First-principles data

formula, symmetry, system, theory, remark, result
indium bismuthide (InBi), P4/nmm, (110) in-plane biaxial strain of +0.8%, hybrid DFT (HSE06), -, calculated band gap 0.0 eV
Au1 Ba5 Zn4, P4/mmm, "uniaxial strain ∥ [100]: +1.5%, transverse dimensions constant", AM05, -, density of states within about 0.2 eV of the Fermi level 0.811 states/eV per atom
Sn1 U1, Pm-3m, -, OFR2, -, calculated band gap 0.0 eV
Cu1 Ni3 Pt4, P4/mmm, -, DFT (r2SCAN), -, density of states within about 0.2 eV of the Fermi level 0.865 states/eV per atom; spin polarisation near the Fermi level -58.19 %; largest spin moment on one atom 1.014 μB
Co1 P2 U1, P4/nmm, -, PET-OMat-S (machine-learned potential), -, volume 16 Å³ per atom
C6H11F6N2P, P21/c, pressurized to 2 GPa, DFT (LDA), doubtful, hole mass (harmonic mean over directions) 6.192 m_e
TiCoNi2, P4/mmm, -, WC, -, net magnetic moment 0.2 μB per atom
Ni2In-type MnFeGe, -, -, DFT-PBEsol, -, density of states within about 0.2 eV of the Fermi level 0.778 states/eV per atom; spin polarisation near the Fermi level -1.45 %; largest spin moment on one atom 2.259 μB